{"compound": "CdCl₄Hg", "space_group": "P4̄m2", "method": "PBE+D3(BJ)", "volume [A^3/atom]": 26.3}